crystal	symmetry	system	theory	remark	result
MgO	Fm-3m	Li on Mg's site next to Li on Mg's site, charge 0, spin 1, about D2h symmetry, nucleus: Mg with 6 O at 2.04 to 2.12 Å, 2.1 Å from the atom with the most spin, mean of 4 alike	PBEsol on HSE06 geometries	HSE06, which gave the structure, may spread the hole too far; not a gapped ground state in this method	quadrupole coupling eQVzz/h of ²⁵Mg -1.29 MHz; net spin on the atom (in its Voronoi cell) 0.001 electrons
rutile GeO₂	-	Ge-site W, μ_tot(q = +2) = 0 μB, μ_tot(q = +1) = 1 μB	DD-r2SCAN	such values missed their lab check	relaxation energy (charge +2, from the geometry of charge +1) 0.92 eV; Huang Rhys factor (charge +2, from the geometry of charge +1) 14; effective phonon energy (charge +2, along the +2/+1 configuration coordinate) 58 meV; relaxation energy (charge +1, from the geometry of charge +2) 0.94 eV; Huang Rhys factor (charge +1, from the geometry of charge +2) 14; effective phonon energy (charge +1, along the +2/+1 configuration coordinate) 58 meV
interstitial O near the interface of amorphous HfO2 on amorphous SiO2	-	1.3 Å into the amorphous HfO2 from interface 1, bonded to 3 Hf at charge +1, bonded to 1 Hf + 1 Si at charge -2	hybrid DFT (HSE06)	one site in one model; includes a wider rearrangement of the stack; the defect moves or rebonds away from this site; not converged with the cell's size; its depth differs with its charge; this method missed its lab check	effective correlation energy U (charge 0) 1.76 eV; effective correlation energy U (charge -1) -1.06 eV
bare TiO₂(110) in the rutile structure	-	ordered monolayer of the amine C4H11N (R-NH2 → RNH2*, R = butyl), areal density 3.49 nm⁻², 2-molecule supercell	rev-vdW-DF2	this kind of calculation missed its lab check; sensitive to the slab's thickness; such tilts were far too large	mean tilt of the tails from the surface normal 63 degrees